Calculated properties

At the r2SCAN+U level, trigonal RhSc3FeAg3O9 [#156] shows a net spin moment of 0.00 Bohr magnetons per atom.
At the DFT-PBE level, orthorhombic Ta2TiAsN [#63] shows a net spin moment of 0.00 Bohr magnetons per atom.
At the DFT-r2SCAN level, ScHf2TiN5 [Cm] shows a mean atomic volume of 12.2 Å3/atom.
According to DFT-PBEsol, triclinic Hf2YSbO8 [#1] has an E_f of -2.98 eV per atom.
At the DFT-PBE level, rock-salt LiBr shows a crystallographic density Dx of 3.45 g/cc, an energy above the convex hull of competing phases of 29 meV atom⁻¹ and a cohesive energy per atom of 3.04 eV per atom. When it is measured, the density is 3.47 g/cm³ (rock salt, 295 K, X-ray density) and the cohesive energy is 3.25 eV per atom (from formation heats).
At the DFT-HSE06 level, tetragonal SnHgSr2Te4 [#123] shows a net spin moment of 0.00 Bohr magnetons per atom.
At the DFT-HSE06 level, HgPd2F6 [R3] shows a net spin moment of 0.00 Bohr magnetons per atom.
According to DFT-r2SCAN, orthorhombic NiSc5Si2 [#38] has an E_f of -0.59 eV per atom.
At the DFT-r2SCAN level, orthorhombic MnZn2PI3 [#25] shows a site magnetic moment (max.) of 3.82 μ_B, a saturation magnetic polarisation Js of 0.00 T and an energy advantage of parallel spin alignment over the best alternative arrangement of -499 meV per magnetic atom.
At the DFT-r2SCAN level, NaCl-type DyS shows a crystallographic density Dx of 7.75 g/cc, an energy above the convex hull of competing phases of -46 meV atom⁻¹ and a density of states at the Fermi level of 0.42 per eV per atom.
According to DFT-r2SCAN, tetragonal EuCs2I4 [#139] has a net spin moment of 0.00 Bohr magnetons per atom.
According to DFT-PBE, cubic OsSeS [#198] has a mean atomic volume of 16.6 Å3/atom.